First-principles data

We ran transition-state theory on rev-vdW-DF2//r²SCAN+rVV10 on the reaction O-H* + MoCp2H2 → O-MoH(C5H5)2* + H2 (MoCp2H2 = bis(cyclopentadienyl)dihydridomolybdenum) at a full inhibitor layer of bis(dimethylamino)dimethylsilane (bound by SiMe2(NMe2)2 + H* → SiC4H12N* + C2H7N; 2.1 per nm²) on amorphous SiO2 with 4.1×10¹⁴ OH/cm² (cell footprint 1.45 nm², gas pressure set to 10 Pa) (remark: not checked against measurements; a spectator ligand has slipped on or left its metal; an unconfirmed saddle; one patch of a glass that a learned potential made; the separated products may be too high; the slab has a lower form; with estimated vibrations) and found that its base-10 logarithm of the per-site net rate in s⁻¹ at 150 °C, assuming no competing reactions is -28.3, its base-10 logarithm of the per-site net rate in s⁻¹ at 250 °C, assuming no competing reactions is -23.0 and its base-10 logarithm of the per-site net rate in s⁻¹ at 350 °C, assuming no competing reactions is -19.3.
When Ca-Hf co-doped wurtzite Al0.67Sc0.33N with 8.33% Ca and 8.33% Hf on the cation sites (no applied stress, one SQS realization with cell contents Al24Sc16Hf4Ca4N48) is calculated with hybrid DFT (HSE06), the ε11^S (static, ⊥ c) is 9.92 and the εzz (static, z ∥ c) at constant strain is 15.66.
When the 180° wall between polar domains on the (10-10) plane of wurtzite Al0.833B0.167N (zigzag inversion domain boundary (IDB*), single random configuration of 216 sites) is calculated with r²SCAN+rVV10, the monodomain lattice parameter a is 3.022 Å and the c-axis lattice constant of the single-domain state is 4.840 Å.
We ran DFT (r2SCAN) on tetragonal (P42/nmc) ZrO2 with Al on 6.25% of the cation sites, compensating vacancies on 1.56% of the O sites and uncompensated vacancies on 1.56% of the O sites (stress-free, one quasi-random Zr30Al2O62 cell) (remark: not checked against measurements) and found that its pseudocubic lattice parameter, shortest axis is 5.067 Å, its intermediate pseudocubic lattice parameter is 5.071 Å and its length of the longest pseudocubic cell edge is 5.207 Å.
We ran a mean-field microkinetic model on RPBE//rev-vdW-DF2 (worse than guessing on published processes) on thermal Mo ALD on Mo(321) with molybdocene dihydride pulsed first and O3 second (doses: 10 Pa for 2 s then 100 Pa for 10 s, with 5 s purges) (remark: this model missed its lab check; every site acts as a step edge in the model; the precursor already loosens a ligand as it lands; the model has no sink for the precursor's carbon, so any that stays limits growth; no sign that the precursor is stable; saturation is unsure, as dense layers rebuild the surface; near this end, the outcome rests on a by-product's vapour pressure, which is very unsure; near this end, etching may be this functional's error) and found that its upper bound of the ALD temperature window, 50–400 °C scan is 325 °C.
We ran ωB97M-V//ωB97X-D3(BJ) on the gas-phase dissociation AlH(nBu)⁻ → AlH⁻ + nBu (remark: not checked against measurements) and found that its energy of dissociation at 0 K is 2.62 eV.
When a regular O atom near the interface of amorphous Al2O3 on amorphous InGa3Zn2O8 (2.8 Å into the amorphous InGa3Zn2O8 from interface 2, total charge +1, reaction: O-H → H on another O, sought towards the channel's middle) is calculated with hybrid DFT (HSE06) (remark: one path at one site in one model; not checked against measurements), the activation barrier in the forward direction is 0.37 eV.
We ran HSE06-D3//r²SCAN+rVV10 on MoO2Cl2 adsorbed on amorphous HfO2 with 6.7 F per nm² (coverage 0.84 per nm², intact) (remark: not checked against measurements; one small patch, and a learned potential made the glass; the surface is metastable, as it has a lower form; at best metastable, as a reacted form is lower in r2SCAN+rVV10) and found that its adsorption energy (negative if bound) is -1.45 eV.
When a single Ti atom adsorbed on a free-standing 2H-WS2 monolayer at +4% biaxial strain is calculated with dielectric-dependent range-separated hybrid r²SCAN, the equilibrium charge state at midgap is 0.00 e, the upper limit of the stable charge-state range is 2 e and the minimum stable charge state is 0.00 e.
We ran transition-state theory with Eckart tunneling on PW6B95-D3(BJ)//ωB97X-D3(BJ) on the gas-phase abstraction Ru(Me-amd)2(CO)2 + H → Ru(CH3NC(CH2)NCH3)(Me-amd)(CO)2 + H2 (Me-amd: N,N'-dimethylacetamidinate) (remark: not checked against measurements) and found that its log₁₀[k∞(100 °C)/(cm³ molec⁻¹ s⁻¹)] is -14.1, its log₁₀[k∞(200 °C)/(cm³ molec⁻¹ s⁻¹)] is -13.5, its log₁₀[k∞(300 °C)/(cm³ molec⁻¹ s⁻¹)] is -13.1 and its log₁₀[k∞(400 °C)/(cm³ molec⁻¹ s⁻¹)] is -12.8.
We ran hybrid DFT (HSE06) on an O vacancy near the interface of a Hf0.5Zr0.5O2 and SiO2 bilayer on Si(001), Hf0.5Zr0.5O2 outermost (4.6 Å into the amorphous Hf0.5Zr0.5O2 from interface 2, the first interface of SiO2 with Hf0.5Zr0.5O2, total charge +1, reaction: H in the O vacancy → the vacancy + H on a nearby anion) (remark: one path at one site in one model; an end point may not be fully relaxed; the path dips below its start; the reactants have a lower arrangement; the end differs between HSE06 and r2SCAN; not checked against measurements) and found that its energy difference between final and initial states, E_f − Ei is 0.88 eV.
When the gas-phase ion-pair formation e⁻ + NiCl2(NHMe2) → NiCl2⁻ + HNMe2⁺ + e⁻ is calculated with PBE0-D3(BJ)//ωB97X-D3(BJ) (remark: not checked against measurements), the thermochemical threshold at 0 K is 6.63 eV.
When Ir(CH2CHCH2)2(CH2CHCH)(ads) → Ir(CH2CHCH2)2(ads) + CH2CHCH(ads) on Ir(111) is calculated with optB88-vdW//rev-vdW-DF2 (remark: the same calculation in rev-vdW-DF2 missed its lab check), the reaction barrier measured from the adsorbed reactant is 0.31 eV.
When an O atom (bonded to 2 In and 1 Zn; 2.62 Å from the defect) at interstitial H (charge +1; as a hydroxyl; nearest metals In at 2.6 Å, In at 2.6 Å, Ga at 2.8 Å, Zn at 3.4 Å and In at 3.5 Å) in reduced-density amorphous InGaZnO4 (ρ = 4.75 g cm⁻³) is calculated with HSE06 on r²SCAN geometries (remark: such values missed their lab check; a learned potential made the glass), the nuclear quadrupole coupling constant C_Q of ¹⁷O is 3.49 MHz.
We ran r²SCAN+rVV10//rev-vdW-DF2 on the reaction 1/2 [RhCl(CO)2]2(g) + 1/2 chd(g) → Rh(s) + 1/2 C6H6(g) + 2 CO(g) + HCl(g) (chd: 1,3-cyclohexadiene) (remark: this method missed its lab check, putting depositions too far uphill) and found that its ΔE_elec of reaction is 1.68 eV, its reaction free energy at 200 °C with each gas at 1 bar is -0.15 eV, its reaction free energy at 300 °C with each gas at 1 bar is -0.49 eV and its reaction free energy at 400 °C with each gas at 1 bar is -0.82 eV.
We ran rev-vdW-DF2 on acac adsorbed on Al-terminated RuAl(100) (acac: acetylacetonate) (remark: this method missed its lab check) and found that its E_form (ref. CH4(g), H2O(g), H2(g)) is 2.84 eV.
When the gas-phase reaction GaEt3(thf) → GaEt3 + THF (thf: tetrahydrofuran) is calculated with a collision-limit estimate on CCSD(T)//PBE0-D3(BJ) (remark: not checked against measurements), the upper limit of log10 k∞ (k∞ in s⁻¹) at 200 °C is 11.5 and the upper limit of log10 k∞ (k∞ in s⁻¹) at 300 °C is 12.7.
When wurtzite AlN with Sc on 25% of the cation sites, with the dopants filling adjacent basal planes in turn (stress-free, Al36Sc12N48 cell, uniform polarization reversal through the layered hexagonal structure) is calculated with DFT (LDA) (remark: the same calculation in r2SCAN+rVV10 missed its lab check; real films switch at far lower fields), the intrinsic coercive field from the maximum slope of the switching path, forward is 19.6 MV/cm and the intrinsic coercive field from the maximum slope of the switching path, backward is 19.7 MV/cm.
We ran RPBE//rev-vdW-DF2 on Si2Cl6 adsorbed on the Si-terminated CoSi2(111) surface (remark: the same calculation in rev-vdW-DF2 missed its lab check) and found that its adsorption energy E_ads (negative = bound) is 0.37 eV and its E_form (ref. HCl(g), SiH4(g), H2(g)) is -3.64 eV.
When the reaction Si3H8(g) + H* → SiH3* + Si2H6(g) (exchange with a surface group; the two bonds swap partners) at a surface Ge atom on H-covered Ge(110) (1.36 nm² cell) is calculated with transition-state theory on ωB97M-V//r²SCAN+rVV10 with a CCSD(T) cluster correction (remark: not checked against measurements; a lower path may exist), the decadic logarithm of the rate per available site in 1/s, from the gas phase over the barrier, at 1 Torr and 300 °C is -17.5, the decadic logarithm of the rate per available site in 1/s, from the gas phase over the barrier, at 1 Torr and 400 °C is -14.7, the decadic logarithm of the rate per available site in 1/s, from the gas phase over the barrier, at 1 Torr and 500 °C is -12.6, the common logarithm of the rate constant in s⁻¹ for the adsorbed reactant to cross the barrier at 300 °C is -9.5, the common logarithm of the rate constant in s⁻¹ for the adsorbed reactant to cross the barrier at 400 °C is -6.2 and the common logarithm of the rate constant in s⁻¹ for the adsorbed reactant to cross the barrier at 500 °C is -3.8.
We ran harmonic transition-state theory on optB88-vdW//rev-vdW-DF2 on the splitting of adsorbed SiCl into chlorine and silicon adatoms on the IrSi(011) face terminated by its silicon layer (axes chosen so that b < a < c) (remark: the same calculation in rev-vdW-DF2 missed its lab check on barriers; the saddle is mainly another motion than the bond's breaking) and found that its log10 of the forward rate constant in s⁻¹ at 200 °C is 8.8, its log10 of the forward rate constant in s⁻¹ at 300 °C is 9.5, its log10 of the forward rate constant in s⁻¹ at 400 °C is 9.9 and its log10 kb (s⁻¹ per site, unit coverages) at 300 °C is 7.6.
We ran transition-state theory on r²SCAN+rVV10 on the reaction C2H3O2* → CH3* + CO2 at a full inhibitor layer of acetic acid (bound by AcOH → C2H3O2* + ½ H2; 6.8 per nm²) on bare Co(0001) surface (surface cell area 1.47 nm²) (remark: this method missed its lab check on layers' densities and losses; faster ways of decomposing weren't searched; other bonds change too; with estimated vibrations) and found that its base-10 logarithm of the per-site net rate in s⁻¹ at 150 °C, assuming no competing reactions is -14.3, its base-10 logarithm of the per-site net rate in s⁻¹ at 250 °C, assuming no competing reactions is -9.1, its base-10 logarithm of the per-site net rate in s⁻¹ at 350 °C, assuming no competing reactions is -5.5 and its base-10 logarithm of the per-site net rate in s⁻¹ at 450 °C, assuming no competing reactions is -2.9.
We ran RPBE//rev-vdW-DF2 on the surface reaction CH3CH(OH)CH2NCH2* → CH3CH(O)CH2NCH2* + H* on the Ni-terminated δ-Ni2Si(100) surface (axes b < a < c) and found that its reaction barrier measured from the adsorbed reactant is 1.20 eV and its apparent activation barrier, referenced to the gas-phase reactant is 0.46 eV.
We ran transition-state theory on optB88-vdW//r²SCAN+rVV10 on the reaction MoOF4 → MoF4* + O* at a full inhibitor layer of acetylacetone (enol) (bound by Hacac → C5H7O2* + ½ H2; 2.7 per nm²), less one molecule per cell, on bare W(110) (1.48 nm² cell, gas at 10 Pa) (remark: not checked against measurements; its electronic state is in doubt; with estimated vibrations) and found that its base-10 logarithm of the per-site net rate in s⁻¹ at 250 °C, assuming no competing reactions is 4.2, its base-10 logarithm of the per-site net rate in s⁻¹ at 400 °C, assuming no competing reactions is 4.0 and its base-10 logarithm of the per-site net rate in s⁻¹ at 550 °C, assuming no competing reactions is 3.6.